When an O atom (bonded to 1 In, 1 Ga and 2 Zn; 2.91 Å from the defect) at an O vacancy holding one H (charge +1; as H on metal; the missing O was bonded to 1 Ga and 2 Zn; nearest metals Zn at 1.8 Å, Zn at 2.6 Å, Ga at 3.5 Å, Zn at 3.6 Å and Zn at 3.6 Å) in amorphous InGaZnO4 is calculated with HSE06 on r2SCAN geometries (remark: such values missed their lab check; a learned potential made the glass; includes a lasting rearrangement of the glass), the ¹⁷O C_Q is -3.26 MHz.